DFT results

Task: estimate the harmonic transition-state theory on rev-vdW-DF2 result for NH<sub>3</sub>* + I* → NH<sub>2</sub>* + HI* on Al-terminated Al<sub>3</sub>Ta(110) (remark: this method missed its lab check on barriers).
Answer: log10 k<sub>b</sub> (s⁻¹ per site, unit coverages) at 300 °C 9.9

Q: What does transition-state theory on rev-vdW-DF2//r2SCAN+rVV10 give for the reaction C3H10NSi* + H2 → C3H11NSi + H* at a full inhibitor layer of hexamethyldisilazane (bound by SiMe3(NHSiMe3) → SiC3H10N* + SiC3H9*; 1.3 per nm²) on clean Mo(110) surface (1.54 nm² cell, gas at 10 Pa) (remark: r2SCAN+rVV10 missed its lab check on layers' densities and losses; a barrierless path may exist; a higher saddle may lie on the way)?
A: The common logarithm of the net per-site reaction rate in s⁻¹ at 150 °C, competition from other reactions ignored is -9.8, the common logarithm of the net per-site reaction rate in s⁻¹ at 250 °C, competition from other reactions ignored is -4.6, the common logarithm of the net per-site reaction rate in s⁻¹ at 350 °C, competition from other reactions ignored is -1.5 and the common logarithm of the net per-site reaction rate in s⁻¹ at 450 °C, competition from other reactions ignored is 0.4.

Q: What does r²SCAN give for a Ge dangling bond (backed by two Ge and one Si) with added H near the interface of SiO2 on relaxed Si0.25Ge0.75(001) (0.5 Å into the Si0.25Ge0.75 from interface 2) (remark: one site in one model; this method missed its lab check)?
A: The r(Ge-H) at charge 0 is 1.524 Å, the harmonic ν(Ge-H) at charge state 0 is 2139 1/cm, the anharmonic Ge-H stretch LVM frequency, charge state 0 is 2074 1/cm, the harmonic ω(Ge-D) at charge state 0 is 1523 1/cm and the anharmonic Ge–D stretching-mode wavenumber (q = 0) is 1490 1/cm.

Task: estimate the PBEsol ΔSCF on r2SCAN+rVV10 geometries result for an S atom (bonded to 2 O) of gaseous sulfur dioxide (SO2) (isolated molecule).
Answer: E<sub>B</sub>(S 2p3/2) (E<sub>vac</sub> = 0, calibrated to one experimental line) 174.53 eV and S 2p3/2 core-level shift with respect to S bound to 2 H atoms in gaseous H<sub>2</sub>S 4.33 eV

Q: What does HSE06 on r2SCAN geometries give for an O atom (bonded to 1 Ga and 2 Zn; 3.90 Å from the defect) at interstitial H (charge -1; as a hydroxyl; nearest metals Ga at 2.4 Å, Zn at 2.4 Å, Zn at 2.7 Å, Zn at 3.1 Å and Zn at 3.2 Å) in amorphous Ga-Zn-O with Ga:Zn = 1:1 (remark: such values missed their lab check; a learned potential made the glass; metals trap two of the electrons, and in HSE06 such forms are almost never as stable as charge +1; includes a lasting rearrangement of the glass)?
A: The electric quadrupole coupling constant C_Q of the O-17 nucleus is 4.65 MHz.

Q: What does scalar-relativistic PBE0 give for the scandium–molybdenum neutral-atom pair in isolation (lowest electronic state found, head-on collision, by centre-of-mass energy) (remark: not checked against measurements)?
A: The internuclear separation at closest approach for E = 1 eV is 1.704 Å, the internuclear separation at closest approach for E = 3 eV is 1.619 Å, the internuclear separation at closest approach for E = 10 eV is 1.455 Å, the internuclear separation at closest approach for E = 30 eV is 1.265 Å, the internuclear separation at closest approach for E = 100 eV is 1.022 Å and the internuclear separation at closest approach for E = 300 eV is 0.803 Å.

Q: What does LAK on r2SCAN geometries give for 3C-SiC (F-43m) with In on 1.56% of the C sites (7.6×10²⁰ cm⁻³) (periodic array of neutral dopants, at the undoped r2SCAN lattice, no spin-orbit coupling) (remark: not checked against measurements)?
A: The fraction of the conduction band edge state on indium is 2.4 % and the conduction-band-edge spin splitting ΔE<sub>c</sub> (minority − majority) is 0.009 eV.

Q: What does HSE give for a single oxygen vacancy flanked by 2 N that substitute for 2 O, near the interface of amorphous Al<sub>2</sub>O<sub>3</sub> on amorphous InGaZnO<sub>4</sub> (0.6 Å into the amorphous Al2O3 from interface 1) (remark: one site in one model)?
A: The M<sub>tot</sub> (spin) for charge state +3 is 1 Bohr magnetons and the peak single-atom spin from Hirshfeld population analysis, on N, in the +3 charge state is 0.79 Bohr magnetons.